a 3-atom Au cluster on bare GaAs(110) (lowest flat-lying form) was studied in r²SCAN+rVV10, where its shortest Au-Au distance within the cluster equals 2.67 Å, its shortest distance to a surface Ga atom equals 2.52 Å, its net Bader charge on the cluster equals -0.64 e, its net Hirshfeld spin moment on the cluster equals 0.2 μB and its adhesion energy against the free cluster frozen in this shape (positive if bound) equals 5.39 eV.

a cluster of 4 Au atoms on pristine, unpassivated wurtzite ZnO(10$\bar{1}$0) (most stable three-dimensional or standing geometry) was studied in r²SCAN+rVV10, where its shortest Au-Au distance within the cluster equals 2.51 Å, its shortest distance to a surface O atom equals 2.06 Å, its net Bader charge on the cluster equals -0.11 e, its net Hirshfeld spin moment on the cluster equals 0.0 μB and its adhesion energy against the free cluster frozen in this shape (positive if bound) equals 4.33 eV.

Within r²SCAN+rVV10, gold cluster containing 5 atoms, supported on iridium(111) (most stable three-dimensional or standing geometry) is found to have a shortest Au-Au distance within the cluster of 2.73 Å, a shortest distance to a surface Ir atom of 2.69 Å, a net Bader charge on the cluster of -0.31 e, a net Hirshfeld spin moment on the cluster of 0.0 μB and an adhesion energy against the free cluster frozen in this shape (positive if bound) of 10.00 eV.

a 5-atom Au cluster on bare distorted cubic TaN(100) (most stable three-dimensional or standing geometry) was studied in GGA-PBEsol (remark: the thin slab's layers came apart, and that gain counts as binding; a soft, vacancy-free slab, unlike the real crystal), where its shortest Au-Au distance within the cluster equals 2.76 Å, its shortest distance to a surface Ta atom equals 2.70 Å, its net Bader charge on the cluster equals -2.02 e, its net Hirshfeld spin moment on the cluster equals 0.0 μB and its adhesion energy against the free cluster frozen in this shape (positive if bound) equals 8.55 eV.

Within GGA-PBEsol, 4-atom Au cluster on the unpassivated (001) surface of β-Mo$_{2}$N-type tetragonal W$_{2}$N (most stable three-dimensional or standing geometry) (remark: the surface is metastable, as it has a lower form) is found to have a shortest Au-Au distance within the cluster of 2.60 Å, a shortest distance to a surface W atom of 2.63 Å, a net Bader charge on the cluster of -1.41 e, a net Hirshfeld spin moment on the cluster of 0.0 μB and an adhesion energy against the free cluster frozen in this shape (positive if bound) of 7.65 eV.

a 3-atom Au cluster on bare Ge(100), with buckled dimers (p(2×2)) (lowest flat-lying form) was studied in r²SCAN+rVV10 (remark: may include a change of the surface itself), where its shortest Au-Au distance within the cluster equals 2.69 Å, its shortest distance to a surface Ge atom equals 2.39 Å, its net Bader charge on the cluster equals -0.77 e, its net Hirshfeld spin moment on the cluster equals 0.0 μB and its adhesion energy against the free cluster frozen in this shape (positive if bound) equals 6.16 eV.